Within harmonic transition-state theory on r²SCAN+rVV10//rev-vdW-DF2, the reaction MoCp2Cl2* → Mo(cyclo[CCHCHCHCH])CpCl2* + H* on Mo(110) precovered with 1.7 (Cp) per nm² (A = 1.75 nm²) (remark: the same calculation in rev-vdW-DF2 missed its lab check on clean surfaces' barriers; an adsorbed state may be short-lived; the barrier may be too low, as DFT didn't follow the whole path; may be too fast, as any rise to the separated fragments isn't counted) is found to have a log10 of the forward rate constant in s⁻¹ at 200 °C of 9.3, a log10 of the forward rate constant in s⁻¹ at 300 °C of 9.9 and a log10 of the forward rate constant in s⁻¹ at 400 °C of 10.4.

Within harmonic transition-state theory on RPBE//rev-vdW-DF2, the reaction (Cp)* → cyclo[CCHCHCHCH]* + H* on Ir(211) precovered with 5.5 O per nm² (1.09 nm² cell) is found to have a log10 of the forward rate constant in s⁻¹ at 200 °C of 4.2, a log10 of the forward rate constant in s⁻¹ at 300 °C of 5.9, a log10 of the forward rate constant in s⁻¹ at 400 °C of 7.1 and a 300 °C reverse rate constant per site at unit coverages, log10(k/s⁻¹) of 7.9.

RhCl3(ads) → RhCl2(ads) + Cl(ads) on Rh(111) at an O precoverage of 9.9 nm⁻² (A = 1.01 nm²) was studied in harmonic transition-state theory on rev-vdW-DF2 (remark: this method missed its lab check on clean surfaces' barriers; the layer rearranges into a higher form than its reference, and a lower one may exist; the search may have missed a lower arrangement of the layer), where its log10 of the forward rate constant in s⁻¹ at 200 °C equals 6.6, its log10 of the forward rate constant in s⁻¹ at 300 °C equals 7.7, its log10 of the forward rate constant in s⁻¹ at 400 °C equals 8.5, its 300 °C reverse rate constant per site at unit coverages, log10(k/s⁻¹) equals 10.8 and its base-10 logarithm of the reaction probability per incident gas molecule at 300 °C, if not blocked by the layer equals 0.0.

Within harmonic transition-state theory on rev-vdW-DF2, (CH3)2NNH2(a) → CH3N(CH2)NH2(a) + H(a) on Ru(0001) precovered with 1.3 1,5-COD/nm² (1.59 nm² cell, cod: 1,5-cyclooctadiene) (remark: this method missed its lab check on clean surfaces' barriers; may be too fast, as any rise to the separated fragments isn't counted) is found to have a log10 of the forward rate constant in s⁻¹ at 200 °C of 7.5, a log10 of the forward rate constant in s⁻¹ at 300 °C of 8.4 and a log10 of the forward rate constant in s⁻¹ at 400 °C of 9.1.

Within harmonic transition-state theory on rev-vdW-DF2, the reaction NiCp(NO)* + H* → Ni(NO)* + CpH* on Al-terminated NiAl(100) (remark: this method missed its lab check on barriers; an adsorbate's ring lies on the surface, and has nearly left its metal; only an estimate, as no saddle converged) is found to have a log10 of the forward rate constant in s⁻¹ at 200 °C, per site at unit coverages of -7.9, a log10 of the forward rate constant in s⁻¹ at 300 °C, per site at unit coverages of -4.2 and a log10 of the forward rate constant in s⁻¹ at 400 °C, per site at unit coverages of -1.5.

CH3CHCH2N(CH3)CH3* → CH3CHCHN(CH3)CH3* + H* on Al/Cu-terminated θ-CuAl2(101) was studied in harmonic transition-state theory on optB88-vdW//rev-vdW-DF2 (remark: the same calculation in rev-vdW-DF2 missed its lab check on barriers), where its log10 of the forward rate constant in s⁻¹ at 200 °C equals 3.6, its log10 of the forward rate constant in s⁻¹ at 300 °C equals 5.5, its log10 of the forward rate constant in s⁻¹ at 400 °C equals 6.9 and its 300 °C reverse rate constant per site at unit coverages, log10(k/s⁻¹) equals 7.1.

the reaction Ti(cyclo[CCHCHCHCH])Cl3* → TiCl3* + cyclo[CCHCHCHCH]* on Si/Ti-terminated C54-TiSi2(131) (axes a < b < c) was studied in harmonic transition-state theory on RPBE//rev-vdW-DF2 (remark: an adsorbate's ring lies on the surface, and has nearly left its metal; close to its periodic image, so may depend on the cell's size; the saddle has no imaginary mode on a rigid slab; the barrier may be too low, as DFT didn't follow the whole path; the saddle is mainly another motion than the bond's breaking), where its log10 of the forward rate constant in s⁻¹ at 200 °C equals -0.3, its log10 of the forward rate constant in s⁻¹ at 300 °C equals 2.0 and its log10 of the forward rate constant in s⁻¹ at 400 °C equals 3.6.

Within harmonic transition-state theory on r²SCAN+rVV10//rev-vdW-DF2, H loss from SiH3N(CH3)2* to give SiH2N(CH3)2* and H* on the Si-terminated (112) facet of tetragonal-phase MoSi2 already carrying 19.4 Mo adatoms per nm² (A = 1.24 nm²) (remark: the same calculation in rev-vdW-DF2 missed its lab check on clean surfaces' barriers; the surface itself rearranges; the layer rearranges into a lower form than its reference; an adsorbed state may be short-lived; it may split as it lands; the barrier may be far too high, as the top wasn't joined to the reactant; no saddle, as the path falls straight to the products; may be too fast, as any rise to the separated fragments isn't counted; further bonds break past the saddle) is found to have a log10 of the forward rate constant in s⁻¹ at 200 °C of 9.8, a log10 of the forward rate constant in s⁻¹ at 300 °C of 10.4 and a log10 of the forward rate constant in s⁻¹ at 400 °C of 10.8.